Computed values

## Sn2Ge2Se7O, sheet
PW91 results
remark: doubtful
work function: 5.6 eV

## (110) HfTaC2 surface [P4/mmm, no. 123], thickness t = 6.8 Å
GGA-PBEsol results
work function: 3.4 eV

## (11-20) ordered Hg0.5Cd0.5 surface [R-3m, no. 166], thickness t = 14.2 Å
GGA-PBE results
work function: 4.1 eV

## (010) TiNb2N3 surface [Cmcm, no. 63], thickness t = 15.3 Å
r²SCAN results
work function: 3.7 eV

## (100) D022 TaAl3 surface [I4/mmm, no. 139], thickness t = 3.8 Å
LDA results
work function: 4.5 eV
experimental value: TaAl3 (phase not stated): work function 3 eV (1500 K, approximate)

## NbWC2 [P4/mmm], (110) surface, 8.8 Å film
GGA-PBEsol results
work function: 4.0 eV

## Mn2NiSi [I-4m2], (100) surface, 3.6 Å film
GGA-PBEsol results
work function: 4.0 eV

## InGa2B2P5 [I-4m2], (100) surface, 7.2 Å film
GGA-PBEsol results
work function: 4.7 eV